First-principles data

| Formula | Space group | Method | Calculated E_g [eV] |
|---|---|---|---|
| CsHg | P1̄ | HSE06 | 0.0 |
| CaLa4Cu6S10 | P-1 | HSE06 | 2.5 |